Computed values

| Compound | System | Theory | Remark | Infrared intensity I_⊥ (per cell, field perpendicular to the surface plane) [km/mol] |
|---|---|---|---|---|
| SiO2(101) (α-cristobalite, 4.9 single silanols/nm²) | band of the rock of CH2 bonded to two C (the lower in wavenumber of 2 such; one mode per cell) at the reacting site after the step O-H* + Ir(MeCp)(chd) → O-Ir(chd)* + MeCpH (chd = 1,3-cyclohexadiene), 1.6 nm² cell | PBEsol | not checked against measurements; the product may have lower forms | 1.2 |